DFT results

ZrSi2 (zirconium disilicide) (No. 63), interstitial phosphorus diffusion, kick-out configuration with P in place of Si at the energy minimum, transport along the fastest axis [100], 1 bar P2 atmosphere, hypothetical dilute solution with no compound forming
functional: RPBE + harmonic transition-state theory on rescaled r2SCAN geometries and vibrations
remark: not checked against measurements; one saddle of the network is mostly a move of host atoms, with an assumed prefactor; a lower path may have been missed
log10 permeability in atoms/(m·s) at 100 °C: -25.5
log10 permeability in atoms/(m·s) at 400 °C: -6.4
log10 permeability in atoms/(m·s) at 800 °C: 2.6

HfB2 (P6/mmm), N migration by the interstitial mechanism, in the fastest direction, within the (001) plane, under 1 bar of N2, as if the solution stayed dilute and no compound formed
functional: PBEsol + harmonic transition-state theory on rescaled r2SCAN geometries and vibrations
remark: not checked against measurements; a lower path may have been missed
log10 permeability in atoms/(m·s) at 100 °C: -46.3
log10 permeability in atoms/(m·s) at 400 °C: -17.8
log10 permeability in atoms/(m·s) at 800 °C: -4.5

Ni3Si (trinickel silicide) (No. 221), interstitial chlorine diffusion, Cl2 pressure of 1 bar, dilute limit assumed, compound phases excluded
functional: RPBE + harmonic transition-state theory on rescaled r2SCAN geometries and vibrations
remark: not checked against measurements; the small cell strains the interstitial, raising its energy; the small cell strains the saddle, raising its energy; reaching this path from the most stable site may cost more
log10 permeability in atoms/(m·s) at 100 °C: -67.6
log10 permeability in atoms/(m·s) at 400 °C: -29.6
log10 permeability in atoms/(m·s) at 800 °C: -12.0

NbAl3 (niobium trialuminide) (No. 139), interstitial phosphorus diffusion, 1 bar P2 atmosphere, fastest transport direction, lying in the (001) plane, ideal dilute solution assumed, compound formation excluded
functional: PBEsol + harmonic transition-state theory on rescaled r2SCAN geometries and vibrations
remark: not checked against measurements
log10 permeability in atoms/(m·s) at 100 °C: -28.2
log10 permeability in atoms/(m·s) at 400 °C: -7.7
log10 permeability in atoms/(m·s) at 800 °C: 1.8

WN (tungsten mononitride) (No. 221), interstitial carbon diffusion, via kick-out of N by C, p(CH4) = p(H2) = 1 bar, assuming the dilute limit and no compound formation
functional: r2SCAN+rVV10 + harmonic transition-state theory on rescaled r2SCAN geometries and vibrations
remark: not checked against measurements; a lower path may have been missed; reaching this path from the most stable site may cost more; beyond the dilute limit, so only a formal value
log10 permeability in atoms/(m·s) at 800 °C: -3.3

Ti2N (dititanium nitride) (No. 136), interstitial chlorine diffusion, Cl on the N site with that atom kicked out in the ground state, along the fastest diffusion direction, [001], HCl and H2 at 1 bar each, assuming a dilute solution and no compound formation
functional: r2SCAN + harmonic transition-state theory
remark: not checked against measurements; the lowest interstitial has a host atom off its site, which may take a high barrier to reach; in the undisturbed crystal it would dissolve less, bind to vacancies more strongly and perhaps move faster; one saddle of the network is mostly a move of host atoms, with an assumed prefactor; reaching this path from the most stable site may cost more
log10 permeability in atoms/(m·s) at 100 °C: -21.6
log10 permeability in atoms/(m·s) at 400 °C: -4.6
log10 permeability in atoms/(m·s) at 800 °C: 3.4

Ta4N5 (No. 87), interstitial fluorine diffusion, kick-out path with F replacing lattice N, fastest axis [001], HF and H2 partial pressures of 1 bar each, dilute limit, compound formation neglected
functional: r2SCAN+rVV10 + harmonic transition-state theory on rescaled r2SCAN geometries and vibrations
remark: not checked against measurements; one hop wasn't confirmed by a DFT saddle, so a barrier may be higher
log10 permeability in atoms/(m·s) at 100 °C: -59.7
log10 permeability in atoms/(m·s) at 400 °C: -25.1
log10 permeability in atoms/(m·s) at 800 °C: -8.9

TaB2 (P6/mmm), O migration by the interstitial mechanism, in the fastest direction, within the (001) plane, under 1 bar of O2, as if the solution stayed dilute and no compound formed
functional: r2SCAN+rVV10 + harmonic transition-state theory on rescaled r2SCAN geometries and vibrations
remark: not checked against measurements; the real crystal is probably full of vacancies, unlike this ideal one; a lower path may have been missed
log10 permeability in atoms/(m·s) at 100 °C: -14.4
log10 permeability in atoms/(m·s) at 400 °C: -0.3
log10 permeability in atoms/(m·s) at 800 °C: 6.3